First-principles data

| Compound | Case | Method | Remark | Result |
|---|---|---|---|---|
| F-substituted β-Ga2O3(010) (rearranged, initially clean, 2.9 O replaced per nm², 2 F per replaced O) | reaction O(surface) + 2 HF(g) → 2 F(surface) + H2O(g), 1.37 nm² cell | HSE06//r2SCAN+rVV10 | not checked against measurements; a rebuilt layer, which a real surface needn't reach | mean reaction energy between zero coverage and this coverage -1.95 eV; average reaction energy from 0.7 per nm² to this coverage -1.86 eV |
| restructured a-Al2O3 with OH groups after adsorption of 0.9 HCl molecules per nm² | reaction HCl(g) → HCl(surface, split or whole), 1.11 nm² cell | rev-vdW-DF2//r2SCAN+rVV10 | not checked against measurements; a rebuilt layer, which a real surface needn't reach; one patch of a glass that a learned potential made | mean reaction energy between zero coverage and this coverage -1.11 eV |